amorphous In-Ga oxide (In:Ga = 1:1), In atom (bonded to 6 O at 2.13 to 2.45 Å), defect-free, quenched sample 1; HSE06 on r²SCAN geometries (remark: such values missed their lab check, which had only other elements; a learned potential made the glass); QCC C_Q for In-115: 132 MHz
In-Ga-Zn oxide (amorphous, 10:1:1 metal atomic ratio), In atom (bonded to 5 O at 2.07 to 2.36 Å), defect-free, quenched sample 3; r²SCAN with semicore states (remark: such values missed their lab check, which had only other elements; a learned potential made the glass); QCC C_Q for In-115: -136 MHz
amorphous InGaZnO4 (cooled at 270 K/ps), In atom (with a share of the trapped electrons; neighbours O at 2.09, 2.14, 2.15 and 2.44 Å; nearest metal In at 2.86 Å; 2.17 Å from the defect) at an O vacancy (charge 0; the missing O was bonded to 2 In and 1 Ga; nearest metals In at 1.0 Å, In at 2.2 Å, Ga at 2.9 Å, Ga at 3.4 Å and Zn at 3.7 Å); LAK on r²SCAN geometries (remark: such values missed their lab check, which had only other elements; a learned potential made the glass; the structure isn't a minimum in HSE06); QCC C_Q for In-115: -186 MHz; quadrupolar asymmetry parameter η_Q: 0.64
amorphous In-Zn mixed oxide with a molar In-to-Zn ratio of 5:1, In atom (bonded to 5 O at 2.09 to 2.26 Å), defect-free, quenched sample 2; r²SCAN with semicore states (remark: such values missed their lab check, which had only other elements; a learned potential made the glass); QCC C_Q for In-115: 231 MHz
amorphous In-Ga-Zn oxide (In:Ga:Zn = 5:1:6), In atom (bonded to 6 O; 2.71 Å from the defect) at interstitial H (charge +1; as a hydroxyl; nearest metals Zn at 2.3 Å, Zn at 2.5 Å, In at 2.5 Å, In at 2.7 Å and In at 2.9 Å); LAK on r²SCAN geometries (remark: such values missed their lab check, which had only other elements; a learned potential made the glass); QCC C_Q for In-115: 158 MHz
In-Ga-Zn oxide (amorphous, 5:1:3 metal atomic ratio), In atom (bonded to 5 O; 3.86 Å from the defect) at an O vacancy holding one H (charge +1; as H on metal; the missing O was bonded to 3 In and 1 Zn; nearest metals Zn at 1.8 Å, In at 2.2 Å, In at 2.3 Å, In at 2.5 Å and In at 3.6 Å); r2SCAN (remark: such values missed their lab check, which had only other elements; a learned potential made the glass); QCC C_Q for In-115: 186 MHz; quadrupolar asymmetry parameter η_Q: 0.19
amorphous In-Zn oxide (In:Zn = 2:1), In atom (bonded to 5 O; 2.61 Å from the defect) at an O vacancy holding one H (charge +1; as H on metal; the missing O was bonded to 4 In; nearest metals In at 2.1 Å, In at 2.2 Å, In at 2.6 Å, In at 3.0 Å and In at 3.5 Å); LAK on r²SCAN geometries (remark: such values missed their lab check, which had only other elements; a learned potential made the glass); QCC C_Q for In-115: 249 MHz
amorphous In-Ga mixed oxide with a molar In-to-Ga ratio of 2:1, In atom (bonded to 6 O at 2.10 to 2.39 Å), defect-free, quenched sample 1; LAK on r²SCAN geometries (remark: such values missed their lab check, which had only other elements; a learned potential made the glass); QCC C_Q for In-115: -141 MHz
amorphous In-Ga mixed oxide with a molar In-to-Ga ratio of 3:1, In atom (with a share of the trapped electrons; neighbours O at 2.20, 2.24 and 2.30 Å; nearest metal In at 2.89 Å; 1.87 Å from the defect) at an O vacancy (charge 0; the missing O was bonded to 4 In; nearest metals In at 1.9 Å, In at 2.1 Å, In at 2.3 Å, In at 3.0 Å and Ga at 3.2 Å); r2SCAN (remark: such values missed their lab check, which had only other elements; a learned potential made the glass; it may ionize in a larger cell); QCC C_Q for In-115: -351 MHz; quadrupolar asymmetry parameter η_Q: 0.35
In-Ga-Zn oxide (amorphous, 3:1:2 metal atomic ratio), In atom (bonded to 5 O at 2.09 to 2.28 Å), defect-free, quenched sample 6; HSE06 on r²SCAN geometries (remark: such values missed their lab check, which had only other elements; a learned potential made the glass); QCC C_Q for In-115: 378 MHz
amorphous In-Ga-Zn oxide (In:Ga:Zn = 1:3:2), In atom (with a share of the trapped electrons; neighbours O at 2.08, 2.15, 2.25 and 2.36 Å; nearest metal In at 2.91 Å; 1.89 Å from the defect) at an O vacancy (charge 0; the missing O was bonded to 2 In, 1 Ga and 1 Zn; nearest metals In at 1.8 Å, In at 1.9 Å, Ga at 2.2 Å, Zn at 2.5 Å and Ga at 3.6 Å); HSE06 on r²SCAN geometries (remark: such values missed their lab check, which had only other elements; a learned potential made the glass); QCC C_Q for In-115: -249 MHz; quadrupolar asymmetry parameter η_Q: 0.63
In-Ga-Zn oxide (amorphous, 2:2:1 metal atomic ratio), In atom (bonded to 5 O at 2.02 to 2.29 Å), defect-free, quenched sample 1; LAK on r²SCAN geometries (remark: such values missed their lab check, which had only other elements; a learned potential made the glass); QCC C_Q for In-115: -189 MHz
amorphous In-Zn mixed oxide with a molar In-to-Zn ratio of 1:5, In atom (bonded to 5 O; 2.70 Å from the defect) at interstitial H (charge -1; as a hydroxyl; nearest metals Zn at 2.4 Å, Zn at 2.5 Å, Zn at 2.5 Å, Zn at 2.6 Å and Zn at 2.7 Å); LAK on r²SCAN geometries (remark: such values missed their lab check, which had only other elements; a learned potential made the glass; metals trap two of the electrons, and in HSE06 such forms are almost never as stable as charge +1; includes a lasting rearrangement of the glass); QCC C_Q for In-115: -359 MHz
In-Ga-Zn oxide (amorphous, 2:1:1 metal atomic ratio), In atom (bonded to 5 O and 1 H; to 5 O without the defect; 2.03 Å from the defect) at interstitial H (charge -1; as H on metal; nearest metals Ga at 1.8 Å, In at 2.0 Å, Zn at 2.5 Å, In at 3.1 Å and Ga at 3.2 Å); r2SCAN (remark: such values missed their lab check, which had only other elements; a learned potential made the glass; usually not the lowest form at this charge); QCC C_Q for In-115: 106 MHz; quadrupolar asymmetry parameter η_Q: 0.73
In-Ga-Zn oxide (amorphous, 4:2:3 metal atomic ratio), In atom (bonded to 5 O at 2.05 to 2.19 Å), defect-free, quenched sample 5; LAK on r²SCAN geometries (remark: such values missed their lab check, which had only other elements; a learned potential made the glass); QCC C_Q for In-115: 183 MHz
In-Ga-Zn oxide (amorphous, 3:1:1 metal atomic ratio), In atom (with a share of the trapped electrons; neighbours O at 2.13, 2.18 and 2.34 Å; nearest metal Zn at 2.61 Å; 2.87 Å from the defect) at interstitial H (charge -1; as a hydroxyl; nearest metals In at 2.7 Å, In at 2.8 Å, In at 2.9 Å, Ga at 2.9 Å and Zn at 3.1 Å); HSE06 on r²SCAN geometries (remark: such values missed their lab check, which had only other elements; a learned potential made the glass; it may ionize in a larger cell; metals trap two of the electrons, and in HSE06 such forms are almost never as stable as charge +1; includes a lasting rearrangement of the glass); QCC C_Q for In-115: 284 MHz; quadrupolar asymmetry parameter η_Q: 0.76
In-Ga-Zn oxide (amorphous, 2:1:2 metal atomic ratio), In atom (bonded to 5 O; 2.65 Å from the defect) at interstitial H (charge +1; as a hydroxyl; nearest metals In at 2.5 Å, In at 2.7 Å, In at 2.8 Å, Zn at 2.8 Å and In at 2.9 Å); r2SCAN (remark: such values missed their lab check, which had only other elements; a learned potential made the glass; includes a lasting rearrangement of the glass); QCC C_Q for In-115: -238 MHz; quadrupolar asymmetry parameter η_Q: 0.20
amorphous In-Ga-Zn oxide (In:Ga:Zn = 1:1:2), In atom (bonded to 6 O; 3.74 Å from the defect) at an O vacancy holding one H (charge +1; as H on metal; the missing O was bonded to 1 In, 1 Ga and 2 Zn; nearest metals Zn at 2.0 Å, Zn at 2.0 Å, In at 2.2 Å, Ga at 2.5 Å and Zn at 3.4 Å); HSE06 on r²SCAN geometries (remark: such values missed their lab check, which had only other elements; a learned potential made the glass); QCC C_Q for In-115: 208 MHz
In-Ga-Zn oxide (amorphous, 1:4:1 metal atomic ratio), In atom (neighbours O at 2.01, 2.03, 2.12, 2.17 and 2.57 Å; nearest metal Ga at 3.05 Å; 2.51 Å from the defect) at an O vacancy (charge +2; the missing O was bonded to 2 In and 1 Ga; nearest metals Ga at 2.2 Å, In at 2.5 Å, In at 2.6 Å, Ga at 3.1 Å and In at 3.4 Å); LAK on r²SCAN geometries (remark: such values missed their lab check, which had only other elements; a learned potential made the glass); QCC C_Q for In-115: 314 MHz; quadrupolar asymmetry parameter η_Q: 0.47
amorphous In-Zn mixed oxide with a molar In-to-Zn ratio of 1:1, In atom (with a share of the trapped electrons; neighbours O at 2.13, 2.18, 2.21, 2.22 and 2.62 Å; nearest metal In at 2.93 Å; 2.56 Å from the defect) at interstitial H (charge -1; as a hydroxyl; nearest metals Zn at 2.5 Å, In at 2.6 Å, In at 2.7 Å, Zn at 2.8 Å and In at 2.8 Å); LAK on r²SCAN geometries (remark: such values missed their lab check, which had only other elements; a learned potential made the glass; it may ionize in a larger cell; metals trap two of the electrons, and in HSE06 such forms are almost never as stable as charge +1; includes a lasting rearrangement of the glass; the sign means little, as η is near 1); QCC C_Q for In-115: -232 MHz; quadrupolar asymmetry parameter η_Q: 0.92
amorphous In-Zn mixed oxide with a molar In-to-Zn ratio of 1:3, In atom (bonded to 5 O at 2.09 to 2.32 Å), defect-free, quenched sample 2; LAK on r²SCAN geometries (remark: such values missed their lab check, which had only other elements; a learned potential made the glass); QCC C_Q for In-115: -223 MHz
In-Ga-Zn oxide (amorphous, 2:1:3 metal atomic ratio), In atom (bonded to 5 O; 3.62 Å from the defect) at interstitial H (charge -1; as H on metal; nearest metals In at 1.8 Å, In at 2.5 Å, In at 2.9 Å, In at 3.2 Å and Zn at 3.3 Å); r2SCAN (remark: such values missed their lab check, which had only other elements; a learned potential made the glass; usually not the lowest form at this charge); QCC C_Q for In-115: -227 MHz; quadrupolar asymmetry parameter η_Q: 0.75
amorphous In-Zn mixed oxide with a molar In-to-Zn ratio of 1:2, In atom (bonded to 5 O; to 6 O without the defect; 2.66 Å from the defect) at an O vacancy (charge +2; the missing O was bonded to 4 In; nearest metals In at 2.4 Å, In at 2.4 Å, In at 2.5 Å, In at 2.7 Å and Zn at 3.0 Å); HSE06 on r²SCAN geometries (remark: such values missed their lab check, which had only other elements; a learned potential made the glass; the structure isn't a minimum in HSE06); QCC C_Q for In-115: 266 MHz
In-Ga-Zn oxide (amorphous, 4:1:1 metal atomic ratio), In atom (bonded to 5 O; to 6 O without the defect; 2.82 Å from the defect) at interstitial H (charge +1; as a hydroxyl; nearest metals In at 2.6 Å, Zn at 2.6 Å, In at 2.7 Å, In at 2.8 Å and Ga at 3.2 Å); LAK on r²SCAN geometries (remark: such values missed their lab check, which had only other elements; a learned potential made the glass); QCC C_Q for In-115: 221 MHz